Computed values

L12 GeMn3 (Pm-3m), at 600 K | r2SCAN | cutoff frequency for 50% of the phonon heat transport 143 cm^-1 | cutoff frequency for 90% of the phonon heat transport 215 cm^-1
rutile F2Mn, at 300 K | r2SCAN+U | cutoff frequency for 50% of the phonon heat transport 84 cm^-1 | cutoff frequency for 90% of the phonon heat transport 201 cm^-1